First-principles data

Compound & Space group & Method & Result \\
\hline
CaPdAs & Pnma & DFT (r2SCAN) & hyperbolic window width 0.00 eV; average interband contribution to Im(ε) in the 800–2500 nm range 16 \\
K2Cr2GeS6 & C2/m & DFT (r2SCAN) & effective electron mass in the a direction 1.0 m_0; electron effective mass along [010] 1.9 m_0; effective electron mass along c* 11 m_0 \\
LaNiBi & F-43m & DFT (r2SCAN) & stiffness coefficient c11 173 GPa; stiffness coefficient c12 28.5 GPa; stiffness coefficient c44 26.6 GPa \\
TiV2Fe3 & P4/mmm & DFT (r2SCAN) & E_f -0.1 eV per atom \\